Crystal & Space group & System & Method & Result \\
\hline
Hg2Zn5Se7 & I-4m2 & - & r2SCAN meta-GGA & mean electron mass 0.08 m_e \\
NbMo2CrN4 & P3m1 & P3m1 order with 14% unlike pairs & BEEF-vdW & density of states within about 0.4 eV of the Fermi level 0.591 states/eV per atom; energy relative to the P3m1 order with 9% unlike pairs -3.158 meV/atom \\